compound & space group & method & DOS at the Fermi level [per eV per atom] \\
\hline
Ti2MoAl & P4/mmm & r²SCAN & 0.58 \\